{"formula": "reaction MoO2(acac)2(g) → Mo(s) + 2 C2H2(g) + 6 CO(g) + 5 H2(g)", "case": "acac: acetylacetonate", "xc": "optB88-vdW//rev-vdW-DF2", "remark": "this method missed its lab check, putting depositions too far uphill", "electronic energy change of the reaction, ΔE [eV]": 15.02, "ΔG at 200 °C with each gas at 1 bar [eV]": 5.06, "ΔG at 300 °C with each gas at 1 bar [eV]": 3.32, "ΔG at 400 °C with each gas at 1 bar [eV]": 1.58}
{"formula": "reaction Rh(EtCp)(chd)(g) + 26 H2O(g) → Rh(s) + 13 CO2(g) + 69/2 H2(g)", "case": "chd: 1,3-cyclohexadiene", "xc": "optB88-vdW//rev-vdW-DF2", "remark": "this method missed its lab check, putting depositions too far uphill", "electronic energy change of the reaction, ΔE [eV]": 10.61, "ΔG at 200 °C with each gas at 1 bar [eV]": -5.97, "ΔG at 300 °C with each gas at 1 bar [eV]": -8.16, "ΔG at 400 °C with each gas at 1 bar [eV]": -10.44}
{"formula": "reaction Ru(acac)2(CO)2(g) + 9 O2(g) → Ru(s) + 12 CO2(g) + 7 H2(g)", "case": "acac: acetylacetonate", "xc": "rev-vdW-DF2", "remark": "this method missed its lab check, putting depositions too far uphill", "electronic energy change of the reaction, ΔE [eV]": -34.27, "ΔG at 200 °C with each gas at 1 bar [eV]": -40.48, "ΔG at 300 °C with each gas at 1 bar [eV]": -41.54, "ΔG at 400 °C with each gas at 1 bar [eV]": -42.61}
{"formula": "reaction Ir(acac)(CO)2(g) + 1/2 SiH4(g) → Ir(s) + 1/2 SiH3OC(CH3)(CHC(CH3)(O))(g) + 2 CHCOH(g) + 1/2 CO2(g)", "case": "acac: acetylacetonate", "xc": "optB88-vdW//rev-vdW-DF2", "remark": "this method missed its lab check, putting depositions too far uphill", "electronic energy change of the reaction, ΔE [eV]": 4.99, "ΔG at 200 °C with each gas at 1 bar [eV]": 3.62, "ΔG at 300 °C with each gas at 1 bar [eV]": 3.36, "ΔG at 400 °C with each gas at 1 bar [eV]": 3.09}
{"formula": "reaction Ir(acac)3(g) + AlI3(g) + 21/2 H2(g) → IrAl(s) + 15/2 C2H4(g) + 3/2 I2(g) + 6 H2O(g)", "case": "acac: acetylacetonate", "xc": "rev-vdW-DF2", "remark": "this method missed its lab check, putting depositions too far uphill", "electronic energy change of the reaction, ΔE [eV]": 1.27, "ΔG at 200 °C with each gas at 1 bar [eV]": -0.79, "ΔG at 300 °C with each gas at 1 bar [eV]": -1.46, "ΔG at 400 °C with each gas at 1 bar [eV]": -2.09}